Formula	Space group	System	Functional	Remark	Formation energy [eV per atom]	experimental value
Ti6BSnSi	P-6	-	PET-OMat-S (machine-learned potential)	-	-0.52	-
Nb$_2$TaCrN$_4$	R$\bar{3}$m	-	LDA	doubtful: it includes the strain energy of another functional's geometry	-1.44	-
TiAlPbLaO$_6$	P4/nmm	-	MACE-MPA-0 (machine-learned potential)	-	-2.92	-
TaSeS	-	sheet	PBE	-	-0.93	-
Sc6Ni7Al16	Fm-3m	-	PBE	-	-0.61	-
ordered Sn$_{0.25}$Si$_{0.75}$O$_2$	P3m1	-	SevenNet-0 (machine-learned potential)	-	-2.38	-
Ge$_2$Sb$_2$Te$_5$	P1	P1 order with 44% unlike pairs	PW91	doubtful: it includes the strain energy of another functional's geometry	-0.08	Ge2Sb2Te5 (layered tetradymite-like, P-3m1): formation enthalpy = -96.16 kJ/mol (298 K, silver-saturated, extrapolated from 455-505 K, EMF of galvanic cells)
PdAs$_2$O$_6$	P$\bar{3}$1m	-	PBEsol	-	-1.01	-
AlScO$_3$	R$\bar{3}$	-	LDA	-	-3.61	-
InGaAl2O6	R3	R3 order with 62% unlike pairs	SevenNet-l3i5 (machine-learned potential)	-	-2.31	-
Sn$_3$ZrO$_8$	P2	-	PBE	-	-2.07	-
NiCu7	Cmmm	-	LAK	doubtful: it includes the strain energy of another functional's geometry	0.03	-
Sb$_2$POCl	P4/nmm	-	LDA	-	-0.78	-
ordered Sr$_{0.5}$Ca$_{0.5}$SnO$_3$	I$\bar{4}$2m	-	PBE	-	-2.17	-
ReMoTe$_4$	Cm	-	PET-OMat-S (machine-learned potential)	doubtful: it includes the strain energy of another functional's geometry	-0.06	-
orthorhombic CoSb$_2$	-	-	LDA	doubtful: it includes the strain energy of another functional's geometry	-0.19	CoSb2 (P21/c): formation enthalpy = -54 kJ/mol (298 K)
Ti$_3$SrBa$_2$O$_9$	Amm2	-	MACE-MPA-0 (machine-learned potential)	-	-3.25	-
CoPdGe$_2$	Pmm2	-	PBE	doubtful: it includes the strain energy of another functional's geometry	-0.18	-
TiCO$_4$	P6$_3$mc	-	LDA	doubtful: it includes the strain energy of another functional's geometry	-2.25	-
B$_6$N$_5$As	R32	-	LDA	doubtful: it includes the strain energy of another functional's geometry	-0.90	-
La$_4$N$_2$S$_3$	Pnnm	-	MACE-MPA-0+D3(BJ) (machine-learned potential)	doubtful: it relaxed to a cell whose proportions differ from the given one's by over 8%	-2.09	-
ordered Si$_{0.5}$Sn$_{0.5}$	P6$_3$mc	-	PBEsol	-	0.15	-
ordered MoS$_{0.25}$Se$_{1.25}$Te$_{0.5}$	Pm	-	MACE-MPA-0 (machine-learned potential)	doubtful: it includes the strain energy of another functional's geometry	-0.55	-
gamma-Sn$_2$Bi$_2$O$_7$	-	-	r2SCAN	-	-1.61	-
AlIrRuTi	P4mm	-	PBEsol	-	-0.88	-
Co$_3$Nb$_3$GeSi$_2$	P$\bar{6}$	-	AM05	-	-0.64	-
SnZrSr$_2$O$_6$	Pmm2	-	PBEsol	doubtful: it includes the strain energy of another functional's geometry	-2.87	-
Cd$_3$PAs	Cmme	-	PET-OMat-S (machine-learned potential)	-	0.09	-
CuAl	Pm$\bar{3}$m	-	PBEsol	-	-0.16	CuAl (C2/m): formation enthalpy = -9.5 kcal/mol (298 K)
Mg3Zn2S3Se2	Cm	-	PET-OMat-S (machine-learned potential)	-	-1.11	-
ordered Mg$_{0.5}$Zn$_{0.5}$Cl$_2$	P$\bar{4}$m2	-	LAK	doubtful: it includes the strain energy of another functional's geometry	-1.82	-
Mn$_2$ScLaO$_6$	P$\bar{3}$m1	-	PBEsol	-	-2.58	-